{"compound": "HgCu2SiSeS3", "space_group": "Pmn21", "method": "HSE06", "theoretical smallest valence-to-conduction band separation at the same k-point [eV]": 1.50, "density [g/cm^3]": 5.43, "formation energy with respect to competing phases [meV per atom]": 23}
{"compound": "Sn2Rh", "space_group": "I4/mcm", "method": "the Boltzmann equation for a metal (r2SCAN, scaled by Ziman's formula, with PBEsol's spin-orbit correction)", "r2SCAN Ziman electron-phonon resistivity at 77 K, SOC-corrected where applicable [μΩ cm]": 3.72}
{"compound": "Zn4BeS5", "space_group": "I-4m2", "method": "r2SCAN, static, by perturbation theory", "static SHG d_max (parallel polarizations) [pm/V]": 8.90, "static powder d_eff [pm/V]": 6.51}
{"compound": "AgZn2InTe4", "space_group": "I-4", "system": "temperature: 300", "method": "Boltzmann equation in r2SCAN", "directionally averaged lattice contribution to the thermal conductivity at room temperature (DFT, r2SCAN) [W/(m K)]": 3.8, "r2SCAN BTE phonon thermal conductivity κph in the direction of poorest heat conduction at room temperature [W/(m K)]": 3.62, "lattice thermal conductivity anisotropy ratio κ_max/κ_min at room temperature (BTE, r2SCAN)": 1.07, "average phonon linewidth-to-frequency ratio at room temperature from the Boltzmann transport equation with r2SCAN [%]": 1.63, "coherence fraction κC/(κP + κC) at room temperature from r2SCAN BTE calculations [%]": 2.28}
{"compound": "BaY2F8", "space_group": "C2/m", "method": "r2SCAN0", "remark": "without LO-TO splitting", "highest-frequency Γ mode without LO–TO splitting [cm-1]": 460}
{"compound": "Sb2Te3", "space_group": "Pnma", "system": "(100)-oriented surface", "method": "r2SCAN+rVV10", "IP [eV]": 4.85}
{"compound": "Nb8Cu2O21", "space_group": "C2/m", "method": "r²SCAN", "ε(0)": 32.0}
{"compound": "KYBeF6", "space_group": "P21/m", "method": "r²SCAN", "G [GPa]": 27, "Young's modulus [GPa]": 69}
{"compound": "ordered ZnSe0.75S0.25", "space_group": "I-42m", "method": "r2SCAN+rVV10", "B0 [GPa]": 71}
{"compound": "Dy2O2(CO3)", "space_group": "Cmcm", "method": "r²SCAN", "volume per atom [Å^3/atom]": 12.0}
{"compound": "In2CuSc", "space_group": "I4/mmm", "method": "r2SCAN+rVV10", "B0 [GPa]": 85}
{"compound": "thortveitite (Sc2Si2O7)", "space_group": "C2/m", "system": "wavelength: 193, thickness: 2000, diameter: 50, bias: 3, gap: HSE06, bands: semilocal, electron mobility: 41", "method": "a device simulation on DFT inputs", "remark": "with an input set by hand", "μe in the photodiode [cm² V⁻¹ s⁻¹]": 41.0}
{"compound": "beta-CrHgO4", "method": "r²SCAN", "formation energy [eV per atom]": -1.33}
{"compound": "Te2O5", "space_group": "P21", "method": "G0W0@r2SCAN", "fast impact-ionisation onset E_onset (electrons, G0W0) [eV]": 7.56, "one-shot GW band gap adopted for the impact-ionization rate calculation [eV]": 3.89, "onset energy of fast impact ionization for holes (G0W0) [eV]": 6.0, "G_0W_0 lifetime τe at E − E_CBM = 15 eV [fs]": 1.84}
{"compound": "LuAlO3", "space_group": "Pnma", "method": "HSE06", "maximum directional lattice thermal conductivity κ_lat at room temperature (BTE with HSE06 force constants) [W/(m K)]": 11.00}
{"compound": "Th3Si2S", "space_group": "Immm", "method": "r²SCAN", "theoretical energy gap [eV]": 0.00}